tetragonal Zn3Ba5O (space group P4/mmm)
functional: HSE
computed E_gap: 0.00 eV

cubic In3BiO6 (space group Ia-3)
functional: HSE
computed E_gap: 2.61 eV

Na9Ti3AlAs8 (space group P1)
functional: HSE
computed E_gap: 0.90 eV

CdZn2F6 (space group P42/mnm)
functional: DD-RSH-CAM with spin-orbit coupling
computed E_gap: 9.51 eV